Calculated properties

Q: What does r²SCAN+rVV10 give for the reaction O-H* + HfCp(NMe2)3 → O-Hf(C5H5)(NMe2)2* + HNMe2 (HfCp(NMe2)3 = (cyclopentadienyl)tris(dimethylamido)hafnium) on OH-terminated amorphous SiO₂ (4.1 OH nm⁻²) (1.45 nm² cell) (remark: not checked against measurements; one patch of a glass that a learned potential made; the slab has a lower form)?
A: The ΔE, separated reactants → adsorbed products is -1.98 eV, the reaction energy from the separated reactants to the separated products is -1.74 eV and the reaction energy for desorption of the gaseous product is 0.24 eV.

Task: estimate the optB88-vdW//rev-vdW-DF2 result for the surface reaction CCC(a) → C2(a) + C(a) over Al-terminated CuAl₂(001) (θ phase) (remark: not checked against measurements; the surface itself rearranges).
Answer: reaction energy with each species adsorbed separately 0.09 eV

Q: What does r2SCAN give for a nitrogen interstitial in OsAl [No. 221]?
A: The ΔV_rel, 216-site supercell is 7.2 Å^3, the shortest defect–Al distance is 1.83 angstrom and the Bader charge of the N defect atom is -1.78 e.

Q: What does HSE06 on r²SCAN geometries give for an H atom (of a hydroxyl; nearest O at 0.979 and 1.94 Å; its O has Ga at 1.83 Å (which has 4 O), Zn at 2.19 Å (3 O)) at interstitial H (charge -1; as a hydroxyl; nearest metals Ga at 2.3 Å, Zn at 2.5 Å, Ga at 2.8 Å, Zn at 2.8 Å and Ga at 2.9 Å) in amorphous In-Ga-Zn oxide (In:Ga:Zn = 1:3:2) (remark: such values missed their lab check, which had only other elements; a learned potential made the glass; metals trap two of the electrons, and in HSE06 such forms are almost never as stable as charge +1)?
A: The ²H quadrupole coupling constant C_Q is 0.251 MHz and the asymmetry parameter of the nuclear quadrupole interaction is 0.04.

Q: What does rev-vdW-DF2 give for the reaction Rh(acac)(cod)* + H* → Rh(cod)* + Hacac* on Rh(111) precovered with 10.2 H per nm² (1.57 nm² cell, Hacac: acetylacetone (enol), acac: acetylacetonate, cod: 1,5-cyclooctadiene) (remark: this method missed its lab check on clean surfaces' barriers; the barrier may be too low, as DFT didn't follow the whole path; DFT didn't follow the whole path)?
A: The ETS − EIS, with the reactants adsorbed separately as the initial state is 1.26 eV.

Task: estimate the ωB97X-D3(BJ) result for an intermediate in the gas-phase formation of ScBr₂Cl and AlBrCl₂ from ScBr₃ and AlCl₃ via ligand exchange (singlet, with both the old and the new bonds).
Answer: scissile Sc–Br bond distance 2.59 angstrom, Sc-Br Mayer bond order (bond broken by the reaction) 0.64, scissile Al–Cl bond distance 2.25 angstrom, Al-Cl Mayer bond order (bond broken by the reaction) 0.70, Sc–Cl separation for the bond created by the reaction 2.45 angstrom and Mayer bond order (MBO) of the Sc–Cl bond created during the reaction 0.61

Task: estimate the r²SCAN+rVV10 result for one H2 molecule in Si₂N₂O glass (at one cell's bottleneck, in a ring of 5 Si, 3 N and 2 O atoms, centred 1.5 Å from the nearest atom of the undisturbed glass, closest contact H to O 1.89 Å, at the transition state) (remark: a learned potential made the glass).
Answer: harmonic vibrational frequency of the guest's highest mode with the glass atoms frozen 4330 cm-1, harmonic vibrational frequency of the guest's 2nd highest mode with the glass atoms frozen 1210 cm-1, harmonic vibrational frequency of the guest's 3rd highest mode with the glass atoms frozen 960 cm-1, 4th highest harmonic normal-mode frequency of the gas species with the glass network fixed 770 cm-1 and 5th highest harmonic normal-mode frequency of the gas species with the glass network fixed 510 cm-1

Q: What does DD-PBE0 on HSE06 geometries give for a pair made of a hydrogen interstitial and a fluorine interstitial in bixbyite indium oxide [No. 206] (charge +1, spin 1/2, about C1 symmetry, nucleus: F with 3 In at 2.14 to 2.40 Å and 1 O at 2.43 Å, part of the defect, 4.72 Å from the atom with the most spin) (remark: the defect's images may have set the spin's place)?
A: The isotropic part of the fluorine-19 hyperfine coupling is 13.8 MHz, the ¹⁹F dipolar hyperfine coupling T (A∥ = A_iso + 2T) is 47.5 MHz and the N↑ − N↓ in the atom's Voronoi cell is 0.021 electrons.